Ba2La2Cu13 [R-3m, rhombohedral] by r²SCAN (remark: the magnetic order is undecided) => largest atom-resolved magnetic moment 0.04 μB, spontaneous magnetization 0.02 T, magnitude of the spin polarization at the Fermi level 4 %
SrSb(HTeO6)(OH)F [P21/c, monoclinic] by r²SCAN => ΔH_f -1.72 eV/atom